A chemically disordered alloy of Sr2V0.5Ti0.5O4 (I4/mmm, tetragonal) was studied in r²SCAN+U, where its avg. NN spacing (V–O) equals 1.94 Å and its avg. NN spacing (Ti–O) equals 1.96 Å.
Within r²SCAN+rVV10, the (110) surface of Ag2GeTe2S (Cmc21) (ending in GeTeS over Ag) is found to have an outward shift δz of outer Te atoms with respect to mid-slab of 0.15 Å, an outward shift δz of outer Ge atoms with respect to mid-slab of -0.56 Å and an outward shift δz of outer S atoms with respect to mid-slab of 0.07 Å.